{"compound": "SbIn3Se6", "space_group": "P2_1/m", "system": "fixed SbIn3S6 cell", "method": "PBEsol", "electron band mass [mₑ]": 0.35}
{"compound": "CuBSSe", "space_group": "Cc", "method": "LDA", "electron band mass [mₑ]": 0.42}
{"compound": "Cs2RbKCd4P4", "space_group": "C2/m", "system": "-1% biaxial strain in the (010) plane", "method": "PBEsol", "electron band mass [mₑ]": 0.05}
{"compound": "C14H14PtO16", "space_group": "P-1", "method": "r²SCAN", "electron band mass [mₑ]": 1.81}